Computed values

interstitial C at the asymmetric 22° grain boundary (10 -9 -1 7)/(5 -11 6 7) in hcp Ru, site ranked 96 of 101 from the most stable by a learned potential, 0.84 solute atoms per nm²
functional: DFT-r2SCAN
remark: not checked against measurements
E_seg relative to the most stable site in bulk Ru (negative if bound): 0.46 eV